Compound, Case, Theory, Remark, Result
F-43m CdSe(111)A on R-3m Bi2Se3(0001), -, r2SCAN+rVV10 with HSE06 band edges, -, valence band discontinuity ΔEv (positive if higher in CdSe) 0.56 eV
Cmcm ZrSi2(010) on P2/c Lu2WO6(101), -, r2SCAN+rVV10, -, shortest interfacial contact distance 2.00 Å; interfacial dipole energy -0.48 eV
SiO2(amorphous)/HfO2(largely crystalline) with a layer of 50% Tb–50% Tm mixed oxide, -, r2SCAN meta-GGA, a learned potential made the glass, change in threshold voltage -0.295 V; additional thickness 2.561 Å; excess energy per cation over the crystalline oxide 0.006 eV
germanium substituting for gallium at the Pd(001)/GaN(0001) interface, 1.42×10¹⁴ per cm², r2SCAN meta-GGA, the reference site may not be converged; a lone dopant may differ; an idealized interface; this method failed its lab check on Si and Ge, E(solute at interface) − E(solute in bulk GaN) -1.60 eV
SnZr on amorphous ZrO2, -, r2SCAN meta-GGA, a learned potential made the glass; this method failed a lab check: effective work function on HfO₂, effective metal work function 3.833 eV
TiAl3 on Si(111), -, r2SCAN meta-GGA, -, interface energy 1.06 J m-2
BaSiO3(001) (P212121)/InSe(0001) (P-6m2) heterointerface, -, r2SCAN+rVV10 with HSE06 band edges, -, valence band discontinuity ΔEv (positive if higher in BaSiO3) -0.98 eV; conduction band discontinuity ΔEc (positive if higher in BaSiO3) 4.38 eV
"PtSi/Si(001), with segregated Be", -, r2SCAN with HSE06 band edges, this method failed its lab check, Schottky barrier height for electrons 0.72 eV; Schottky barrier height for holes 0.40 eV